{"compound": "copper germanium telluride", "space_group": "Imm2", "method": "PET-OMAD-S (machine-learned potential)", "structural energy difference relative to the Cc form [meV per atom]": -3.12}